a-Si-H-C (27 at.% H and 13 at.% C, balance Si, density 1.908 g/cm³) / r2SCAN (remark: a learned potential made the glass) / ε_s: 11.6